{"compound": "ZrIrP(10-10) slab", "space_group": "P-62m", "system": "film thickness 5.5 Å", "method": "DFT (PBEsol)", "E_vac − E_F [eV]": 3.64}